Computed values

With a test of r2SCAN+U's magnetic order (no splitting calculated), we obtain for potassium manganate(VI) (K₂MnO₄) [Pnma] a HSE06 mean altermagnetic band splitting of 0.000 eV.

Calculations on CoMnF6 [P-1] with a test of r2SCAN+U's magnetic order (no splitting calculated) (remark: not an altermagnet) yield a HSE06 mean altermagnetic band splitting of 0.000 eV.